First-principles data

| Formula | Symmetry | Theory | Result |
|---|---|---|---|
| ScIrCuSn | F-43m | r2SCAN | states at Fermi level with spin-orbit coupling 0.48 per eV per atom |
| Hf2PtCu3 | #99 | r2SCAN | states at Fermi level with spin-orbit coupling 0.32 per eV per atom; cohesive energy with spin-orbit coupling 5.26 eV/atom |
| CaMgAgAu | #216 | r2SCAN | states at Fermi level with spin-orbit coupling 0.40 per eV per atom |
| CaMg2CuAu4 | #166 | r2SCAN | states at Fermi level with spin-orbit coupling 0.26 per eV per atom |